formula  symmetry  system  theory  remark  result
HfNiP  Pnma  r2SCAN structure, axes b < a < c  r2SCAN + SOC  -  product ρλ of resistivity and mean free path (constant mean free path, along a) 15.5 ×10⁻¹⁶ Ω m²; product ρλ of resistivity and mean free path (constant mean free path, along b) 28.7 ×10⁻¹⁶ Ω m²; product ρλ of resistivity and mean free path (constant mean free path, along c) 23.0 ×10⁻¹⁶ Ω m²; product ρλ of resistivity and mean free path (constant mean free path, from the conductivity's mean over directions) 21.0 ×10⁻¹⁶ Ω m²
LuNi2Si2  I4/mmm  -  LAK  not checked against measurements  product ρλ of resistivity and mean free path (constant mean free path, along a) 11.4 ×10⁻¹⁶ Ω m²; product ρλ of resistivity and mean free path (constant mean free path, along c) 7.61 ×10⁻¹⁶ Ω m²; product ρλ of resistivity and mean free path (constant mean free path, averaged over directions) 9.80 ×10⁻¹⁶ Ω m²
low-temperature Ni3Sn2  -  r2SCAN structure, axes b < a < c  hybrid DFT (HSE06)  -  product ρλ of resistivity and mean free path (constant mean free path, along a) 9.89 ×10⁻¹⁶ Ω m²; product ρλ of resistivity and mean free path (constant mean free path, along b) 16.2 ×10⁻¹⁶ Ω m²; product ρλ of resistivity and mean free path (constant mean free path, along c) 19.3 ×10⁻¹⁶ Ω m²; product ρλ of resistivity and mean free path (constant mean free path, from the conductivity's mean over directions) 14.0 ×10⁻¹⁶ Ω m²
nisbite (NiSb2)  -  r2SCAN structure, axes c < a < b  LAK  -  product ρλ of resistivity and mean free path (constant mean free path, along a) 16.3 ×10⁻¹⁶ Ω m²; product ρλ of resistivity and mean free path (constant mean free path, along b) 17.5 ×10⁻¹⁶ Ω m²; product ρλ of resistivity and mean free path (constant mean free path, along c) 14.2 ×10⁻¹⁶ Ω m²; product ρλ of resistivity and mean free path (constant mean free path, from the conductivity's mean over directions) 15.9 ×10⁻¹⁶ Ω m²
BiRe2O6  C2/c  r2SCAN structure, axes b < c < a  hybrid DFT (HSE06)  -  product ρλ of resistivity and mean free path (constant mean free path, from the conductivity's mean over directions) 30.9 ×10⁻¹⁶ Ω m²
OTi2Zr  Cmmm  r2SCAN structure, axes c < a < b  DFT (PBEsol)  -  product ρλ of resistivity and mean free path (constant mean free path, along a) 11.7 ×10⁻¹⁶ Ω m²; product ρλ of resistivity and mean free path (constant mean free path, along b) 12.5 ×10⁻¹⁶ Ω m²; product ρλ of resistivity and mean free path (constant mean free path, along c) 19.4 ×10⁻¹⁶ Ω m²; product ρλ of resistivity and mean free path (constant mean free path, from the conductivity's mean over directions) 13.8 ×10⁻¹⁶ Ω m²
ZrBi2  Pnnm  r2SCAN structure, axes c < a < b  r2SCAN + SOC  without dispersion, so weakly bound layers or chains may lie too far apart  product ρλ of resistivity and mean free path (constant mean free path, along a) 177 ×10⁻¹⁶ Ω m²; product ρλ of resistivity and mean free path (constant mean free path, along b) 74.5 ×10⁻¹⁶ Ω m²; product ρλ of resistivity and mean free path (constant mean free path, along c) 79.7 ×10⁻¹⁶ Ω m²; product ρλ of resistivity and mean free path (constant mean free path, from the conductivity's mean over directions) 94.9 ×10⁻¹⁶ Ω m²
Al5Ba3  P63/mmc  r2SCAN structure  r2SCAN + SOC  -  product ρλ of resistivity and mean free path (constant mean free path, along a) 40.7 ×10⁻¹⁶ Ω m²; product ρλ of resistivity and mean free path (constant mean free path, along c) 25.8 ×10⁻¹⁶ Ω m²; product ρλ of resistivity and mean free path (constant mean free path, from the conductivity's mean over directions) 34.1 ×10⁻¹⁶ Ω m²
MgAg2Zn  Fm-3m  -  DFT (PBEsol)  not checked against measurements  product ρλ of resistivity and mean free path (constant mean free path) 8.67 ×10⁻¹⁶ Ω m²
CaHgSn  P63mc  r2SCAN structure  hybrid DFT (HSE06)  -  product ρλ of resistivity and mean free path (constant mean free path, along a) 85.2 ×10⁻¹⁶ Ω m²; product ρλ of resistivity and mean free path (constant mean free path, along c) 199 ×10⁻¹⁶ Ω m²; product ρλ of resistivity and mean free path (constant mean free path, from the conductivity's mean over directions) 105 ×10⁻¹⁶ Ω m²
CaGaSn  P63/mmc  r2SCAN structure  DFT (r2SCAN)  -  product ρλ of resistivity and mean free path (constant mean free path, along a) 110 ×10⁻¹⁶ Ω m²; product ρλ of resistivity and mean free path (constant mean free path, along c) 83.3 ×10⁻¹⁶ Ω m²; product ρλ of resistivity and mean free path (constant mean free path, from the conductivity's mean over directions) 99.3 ×10⁻¹⁶ Ω m²
Cu2GeS3  Imm2  r2SCAN structure, axes a < c < b  DFT (r2SCAN)  its Fermi surface is small, so slight doping could change this greatly; it has a gap, or nearly one, in some functional, so may be no metal  product ρλ of resistivity and mean free path (constant mean free path, along a) 342 ×10⁻¹⁶ Ω m²; product ρλ of resistivity and mean free path (constant mean free path, along b) 1470 ×10⁻¹⁶ Ω m²; product ρλ of resistivity and mean free path (constant mean free path, along c) 994 ×10⁻¹⁶ Ω m²; product ρλ of resistivity and mean free path (constant mean free path, from the conductivity's mean over directions) 651 ×10⁻¹⁶ Ω m²